Simulation summary

Au2In3P4Sb (space group Cm) by r²SCAN (remark: doubtful: the cell and its end members may not have kept one structure) → In3Au2Sb5–In3Au2P5 mixing energy (C2/m endmembers as reference) 7.550 meV per atom